{"compound": "ordered Zr0.25Ti0.75N", "space_group": "Pmmm", "method": "DFT (r2SCAN)", "density of states within about 0.4 eV of the Fermi level [states/eV per atom]": 0.405}